Calculated properties

With r2SCAN + spin-orbit coupling, we obtain for C15 LuFe2 (space group Fd-3m) a m_orb(Lu) for M ∥ a of -0.023 μ_B and a m_orb(Fe) for M ∥ a of 0.031 μ_B. With r2SCAN+rVV10, we obtain for Sb1 Sc4 Te3 (space group I4/mmm) a Sb-site Vzz of -4.59 ×10²¹ V/m², an EFG asymmetry parameter η at the Sb site of 0.00, a Sb NQCC (absolute value) of 60.3 MHz and a maximum antimony nuclear quadrupole resonance (NQR) frequency of 18.1 MHz. Calculations on Hf1 Ir1 V1 (space group Imma) with DFT-r2SCAN yield a V NQCC (absolute value) of 3.67 MHz and a maximum vanadium nuclear quadrupole resonance (NQR) frequency of 0.786 MHz. Calculations on Ag1 F6 K2 Rb1 (space group P21/c) with DFT-r2SCAN yield a magnetic moment per atom of 0.20 μ_B/atom. With DFT-r2SCAN, we obtain for Gd3 In1 S6 (space group Pnnm) a b-axis hole effective mass of 1.1 m_0, a hole effective mass along c of 2.1 m_0 and a hole effective mass along [100] of 2.6 m_0. With DFT-r2SCAN, we obtain for F8 Na2 Pb1 Zn1 (space group Cmmm) an average Bader volume of Na of 8.0 Å³, an average Bader volume of Pb of 13.1 Å³, an average Bader volume of Zn of 9.8 Å³ and an average Bader volume of F of 16.3 Å³. With DFT-r2SCAN, we obtain for Pt2 Rh1 Ru1 (space group Cm) an ε″ (interband, 0.5 eV) of 219, an ε″ (interband, 0.75 eV) of 181, an ε″ (interband, 1 eV) of 121, an ε″ (interband, 1.25 eV) of 70, an ε″ (interband, 1.5 eV) of 47 and an ε″ (interband, 2 eV) of 29. Calculations on At1 K2 O6 Rb3 (space group C2/m) with DFT-r2SCAN yield an average Bader volume of Rb of 26.1 Å³, an average Bader volume of K of 19.5 Å³, an average Bader volume of At of 11.8 Å³ and an average Bader volume of O of 16.9 Å³. Calculations on Fe1 Sn3 (space group I41/acd) with DFT-r2SCAN yield a stiffness matrix element C11 of 119 GPa, a stiffness matrix element C12 of 31.5 GPa, a stiffness matrix element C13 of 27.2 GPa, a stiffness matrix element C33 of 115 GPa, a stiffness matrix element C44 of 23.5 GPa and a stiffness matrix element C66 of 48.6 GPa. Calculations on S1 Sr3 Te2 (space group I4/mmm) with DFT-HSE06 yield a computed direct band gap of 2.64 eV, a bandgap calculated with spin–orbit coupling (SOC) of 2.21 eV and a computed smallest same-k valence-to-conduction gap with SOC of 2.35 eV. Calculations on Cl6 Li1 Tl1 Zr1 (space group P-31c) with r2SCAN+rVV10 yield a Li-site Vzz of -0.008 ×10²¹ V/m², an EFG asymmetry parameter η at the Li site of 0.00, a Li NQCC (absolute value) of 0.0081 MHz, a maximum lithium nuclear quadrupole resonance (NQR) frequency of 0.0041 MHz, a Tl-site Vzz of -3.36 ×10²¹ V/m² and an EFG asymmetry parameter η at the Tl site of 0.00. Calculations on kolbeckite (ScPO4·2H2O) with DFT-r2SCAN yield a Sc-site Vzz of 0.93 ×10²¹ V/m², an EFG asymmetry parameter η at the Sc site of 0.88, a Sc NQCC (absolute value) of 4.96 MHz, a maximum scandium nuclear quadrupole resonance (NQR) frequency of 0.975 MHz, a P-site Vzz of 0.31 ×10²¹ V/m² and an EFG asymmetry parameter η at the P site of 0.74.